Simulation summary

| crystal | space group | system | functional | calculated band gap [eV] | observed |
|---|---|---|---|---|---|
| cubic InN | - | - | HSE | 0.35 | band gap = 0.61 eV (zincblende, direct) |
| ordered InGa0.5Al0.5O3 | #187 | at 9 GPa | HSE06@PBE | 3.54 | - |
| ordered CdS0.625Se0.375 | #6 | - | HSE06@PBE | 1.78 | - |
| H2HgGeO4 | #26 | - | HSE06@PBE | 1.92 | - |